DFT results

intergranular diffusion of hydrogen along the Σ5(310)[001] symmetrical tilt boundary of bcc tungsten / PBEsol (remark: the same calculation in r2SCAN missed its lab check) / H interstitial migration barrier along [001] 0.41 eV / H interstitial migration barrier along [1-30] 0.64 eV